Computed values

1. Ta3Nb2 in I4/mmm, No. 139: PET-OMat-S (machine-learned potential) Voigt–Reuss–Hill shear modulus 20.79 GPa, Hill Young's modulus EH 60.03 GPa, C11 226.9 GPa, C12 155.3 GPa, C13 155.0 GPa, C33 227.1 GPa
2. K4ZnSb2 in R-3m, No. 166: vdW-DF-cx Voigt–Reuss–Hill shear modulus 5.58 GPa, Hill Young's modulus EH 14.84 GPa, C11 26.24 GPa, C12 8.94 GPa, C13 6.53 GPa
3. BaSnN2 in I-42d, No. 122: mBEEF electron effective mass m* 0.37 m_e
4. K2TlAsCl6 in R3, No. 146: HSE06 (remark: doubtful: the cell may not be fully relaxed) calculated direct gap Eg,dir 3.115 eV
5. CsPSO2 in Immm: r2SCAN (remark: doubtful) hole effective mass (harmonic mean over directions) 2.825 m_e
6. normal spinel Zn2SnO4, cell parameters taken from Zn2PbO4: AM05 min. optical phonon freq. at Γ (imag. as negative) 84.31 cm-1
7. MgVO3 in Cmcm, No. 63: rSCAN calculated band gap 1.75 eV
8. BaGeO3 in R-3, No. 148, +1% isotropic strain within the (11-20) plane: r2SCAN+D3(BJ) average high-frequency dielectric constant 3.841, directionally averaged long-wavelength refractive index 1.960; vs observed: unstrained BaGeO3 (hexagonal): refractive index = 1.726 (at 589 nm, greatest principal value)